Within LAK on r2SCAN geometries, an O atom (bonded to 1 In, 1 Ga and 1 Zn; 3.91 Å from the defect) at an O vacancy (charge +2; the missing O was bonded to 3 In; nearest metals In at 1.9 Å, In at 2.3 Å, In at 2.3 Å, Ga at 3.0 Å and Ga at 3.5 Å) in amorphous InGaZnO4 cooled from the melt at 3 K/ps (remark: such values missed their lab check; a learned potential made the glass) is found to have a C_Q(¹⁷O) of -4.69 MHz.